## short-circuited CoSi2(111)/ZnO(0001)/CoSi2(111) capacitor with a wurtzite film and Si-terminated electrodes, 8 cation planes thick, fluorite-type CoSi2 strained to fit the film, abrupt single-domain model
r²SCAN+rVV10 results
remark: not checked against measurements
mean out-of-plane polar cation-anion offset in the bulk: 0.63 Å

## 2H-WS2 [P63/mmc], vanadium (V, which isn't a vacancy) on W's site
DD-RSH-CAM results
distance from the V atom to its nearest neighbour, S (charge 0): 2.34 Å
displacement of the V atom from the lattice site (charge 0): 0.00 Å
distance from the V atom to its nearest neighbour, S (charge -1): 2.33 Å
displacement of the V atom from the lattice site (charge -1): 0.00 Å

## H2O2 adsorption complex on hydroxylated rutile SnO2(110) (4.7 terminal OH/nm², 4.7 bridging OH/nm²), coverage 0.78 per nm², intact
HSE06-D3//r²SCAN+rVV10 results
remark: not checked against measurements; depends on the slab's thickness
adsorption energy (negative if bound): -0.62 eV

## decomposition of surface-bound NiHCl to surface-bound NiCl and hydrogen adatom on Ni(111)
rev-vdW-DF2 results
remark: this method puts whole depositions too far uphill
reaction energy (each species adsorbed separately): 0.14 eV

## NiCl2(10-14), reaction Ni* + 2 Cl* + NH3(g) → Ni vacancy + NiCl(NH2)(g) + HCl(g) at a top Ni atom (originally bonded to 5 Cl), 1.44 nm² cell
ωB97M-V//r²SCAN+rVV10 results
remark: r2SCAN+rVV10 missed its lab check on which materials etch
overall reaction energy per atom removed: 4.44 eV

## the reaction N2H4* + Cl* → NH2NH* + HCl* on Mo(110) precovered with 8.9 Cl per nm², 1.12 nm² cell
harmonic transition-state theory on r²SCAN+rVV10//rev-vdW-DF2 results
remark: the same calculation in rev-vdW-DF2 missed its lab check on clean surfaces' barriers; the layer rearranges into a higher form than its reference, and a lower one may exist; the barrier may be too high, as the path starts above the reactants' lowest state
log10 of the forward rate constant in s⁻¹ (200 °C, per site at unit coverages): 6.9
log10 of the forward rate constant in s⁻¹ (300 °C, per site at unit coverages): 8.2
log10 of the forward rate constant in s⁻¹ (400 °C, per site at unit coverages): 9.1
log10 of the backward rate constant in s⁻¹ (300 °C, per site at unit coverages): 6.8

## borophosphosilicate glass (Si28B6P4O75, B:P:Si = 3:2:14), reaction B-O + H2 → B-H + H-O of one molecule with one B-O bond, at one 1.37 Å bond picked for a low transition state, with the attacked B bonded to 3 O, and the leaving O to 1 B and 1 Si at an angle of 129° to the bond, in the product
r²SCAN+rVV10 results
remark: the glass is a bond-switching model
distance from the attacked B to the leaving O: 2.36 Å
distance from the attacked B to the molecule's attacking H: 1.18 Å
distance from the molecule's attacking H to the transferred H: 2.30 Å
distance from the leaving O to the transferred H: 0.99 Å

## methylated amorphous SiO2 with 2.8 × 10¹⁴ Si-CH3/cm² and 1.4 × 10¹⁴ OH/cm² (SiOCH model), reaction O-H* + AlCl3 → O-AlCl2* + HCl, 1.45 nm² cell, gas at 10 Pa
transition-state theory on optB88-vdW//r²SCAN+rVV10 results
remark: r2SCAN+rVV10 missed its lab check on sticking probabilities; a lower path may exist; one patch of a glass that a learned potential made; the slab may have a lower form
Arrhenius activation energy of the reaction from the adsorbed state (250 °C): 0.58 eV
log10 of the rate constant of the reaction from the adsorbed state in s⁻¹ (250 °C): 7.2
log10 of the reverse rate constant in s⁻¹ (250 °C): 11.8
log10 of the reaction probability per collision (250 °C): 0.0

## the aqueous cleavage of the B-F bond of [B(OH)F2-F]⁻ by water (helped by HF), 3 further explicit waters, etchant at 1 mol/L, dissociative path
r²SCAN-D4/SMD//B3LYP-D4 results
remark: this method missed its lab check
Gibbs energy of the reactant complex relative to the separated reactants (25 °C): 12.0 kJ/mol
Gibbs energy of the first transition state relative to the separated reactants (B-F breaks and H transfer, 25 °C): 66.0 kJ/mol
Gibbs energy of the intermediate relative to the separated reactants (with the bond broken and nothing in its place, 25 °C): 62.7 kJ/mol
Gibbs energy of the product complex relative to the separated reactants (25 °C): 24.7 kJ/mol

## cubic AlIr [Pm-3m], freestanding 0.57-nm-diameter nanowire oriented along the [111] direction, 10 atoms per repeat, as Al5Ir5, 300 K, current along the wire
PBEsol on rescaled r²SCAN geometries results
remark: not checked against measurements
ballistic conductance (Fermi level shifted by -0.2 eV): 0.949 G₀
ballistic conductance (Fermi level shifted by -0.1 eV): 1.51 G₀
ballistic conductance (Fermi level shifted by +0.1 eV): 2.71 G₀
ballistic conductance (Fermi level shifted by +0.2 eV): 2.93 G₀

## a-SiOC (9 at.% C, H-free, Si42C10O64 supercell), reaction Si-O + H2 → Si-H + H-O of one molecule with one Si-O bond, at one 1.61 Å bond picked as typical, with the attacked Si bonded to 4 O, and the leaving O to 2 Si at an angle of 129° to the bond
r²SCAN on r²SCAN+rVV10 geometries results
remark: not checked against measurements; the glass is a bond-switching model
energy of the molecule beside the bond before it reacts (relative to the free gas and the empty glass): 0.40 eV

## the aqueous equilibrium [Au(CH4N2S)(H2O)]⁺ + CH4N2S ⇌ [Au(CH4N2S)2]⁺ + H2O, ligand, in any protonation state: thiourea
ωB97M-V/SMD//B3LYP-D4 with 12 explicit outer waters results
remark: this method missed its lab check; the method's mean absolute error on like measurements is 1.8 log units; a structure keeps a stray imaginary mode
log10 of the binding constant at 25 °C: 10.2
standard Gibbs energy of reaction at 25 °C: -58.0 kJ/mol